According to r²SCAN+U+rVV10, TiVBr₆ in No. 5 has a formation energy per atom of -1.24 eV/atom.
At the r2SCAN meta-GGA level, ThCoB₄ in No. 65 shows a formation energy per atom of -0.50 eV/atom.